DFT results

According to r²SCAN, NbO$_{6}$PbV [P3, No. 143] has a valence-band separation E$_{v1}$ − E$_{v2}$ of 1.28 eV.

According to r²SCAN+rVV10, Rb2SiS3 [C2/m] has a valence-band separation E$_{v1}$ − E$_{v2}$ of 0.00 eV.

At the r²SCAN+rVV10 level, C$_{11}$H$_{10}$Cl$_{4}$N$_{2}$Pd [P-1, No. 2] shows a valence-band separation E$_{v1}$ − E$_{v2}$ of 0.00 eV.

At the r²SCAN level, O$_{4}$SZn [Pmn2$_{1}$, No. 31] shows a valence-band separation E$_{v1}$ − E$_{v2}$ of 0.00 eV.

According to r²SCAN+rVV10, C$_{7}$H$_{17}$NO$_{2}$Si [P2$_{1}$, No. 4] has a valence-band separation E$_{v1}$ − E$_{v2}$ of 0.00 eV.

According to r²SCAN+rVV10, C$_{5}$H$_{7}$N$_{9}$ [Pc, No. 7] has a valence-band separation E$_{v1}$ − E$_{v2}$ of 0.00 eV.

According to r²SCAN+rVV10, CsRbS$_{3}$Sn [C2/m, No. 12] has a valence-band separation E$_{v1}$ − E$_{v2}$ of 0.00 eV.

At the r²SCAN level, O$_{8}$P$_{2}$PbTi [C2/c, No. 15] shows a valence-band separation E$_{v1}$ − E$_{v2}$ of 0.05 eV.

According to r²SCAN, Cs$_{2}$F$_{6}$NaTb elpasolite has a valence-band separation E$_{v1}$ − E$_{v2}$ of 0.00 eV.

At the r²SCAN+rVV10 level, Cs2SiP2 [Ibam] shows a valence-band separation E$_{v1}$ − E$_{v2}$ of 0.76 eV.

According to r²SCAN+rVV10, ordered Rb$_{0.5}$Li$_{0.5}$Te$_{0.5}$S$_{1.5}$ [Cmcm, No. 63] has a valence-band separation E$_{v1}$ − E$_{v2}$ of 0.58 eV.

At the r²SCAN level, Co$_{4}$Se$_{8}$Sn [F-43m, No. 216] shows a valence-band separation E$_{v1}$ − E$_{v2}$ of 0.00 eV.